AuInS2 in Pna21 by HSE06 → E_onset (α = 10 μm⁻¹) 3.154 eV, reflectivity at 589 nm 21.88 %, refractive index at a wavelength of 589 nm 2.758, extinction coefficient κ (λ = 589 nm) 0.000, refractive index at a wavelength of 193 nm 2.406, extinction coefficient κ (λ = 193 nm) 1.643
Mn8N in Fm-3m by r²SCAN (remark: doubtful) → formation energy from the elements -0.11 eV per atom
hematophanite (Pb4Fe3O8Cl), at p = 12 GPa by r²SCAN → relative volume change -11.30 %
Sc3Zr2Co2 in C2/m by r²SCAN → density of states within about 0.2 eV of the Fermi energy 0.979 states/eV per atom
Ti4CrMoFe2 in P4/mmm by r²SCAN → VRH Poisson's ratio 0.328, longitudinal wave speed cL in a polycrystal 6.467 km/s, speed of sound (shear waves, polycrystal) 3.269 km/s, Debye temperature from elastic wave velocities 455.6 K
MgIr2Sn2 in P4/nmm by HSE06 → computed bandgap 0.00 eV
Sb3Ga3N5As in P3m1 by SevenNet-0 (machine-learned potential) → formation energy from the elements 0.21 eV per atom
Y4Co4InGa in C2, ferromagnetic order by r²SCAN → density of states within about 0.2 eV of the Fermi energy 0.737 states/eV per atom, degree of spin polarisation around EF -19.82 %, largest local magnetic moment (spin contribution) 1.015 μ_B
Hf2IrPtCu2Al2 in Pmmm by r²SCAN → volume per atom 15.5 Å³ per atom
Ba4NiSbO8 in Cmmm by BLYP (remark: doubtful: it includes the strain energy of another functional's geometry) → formation energy from the elements -2.20 eV per atom
Na4Al3Ge in Pmm2 by PET-OMAD-S (machine-learned potential) → incompressibility 26 GPa
LaAg2O4 in I4_1/a, same cell size and shape as LaCu2O4 by PBEsol → computed bandgap 0.00 eV
Rh2Ga2Sn in P-3m1 by PET-OMat-S (machine-learned potential) → incompressibility 119 GPa
Ir3Ni in P4/mmm, same cell size and shape as Pt3Ni by vdW-DF-cx → density of states within about 0.2 eV of the Fermi energy 1.299 states/eV per atom, mean Fermi speed 3.668 10⁵ m/s
1T-PtS2 in P-3m1 by optB88-vdW → incompressibility 49 GPa
ScRhSnAl4 in P4/mmm, same cell size and shape as ScRhGaAl4 by HSE06 → C33 257.5 GPa, C44 49.93 GPa, VRH Poisson's ratio 0.288, longitudinal wave speed cL in a polycrystal 6.490 km/s, speed of sound (shear waves, polycrystal) 3.538 km/s, Debye temperature from elastic wave velocities 459.2 K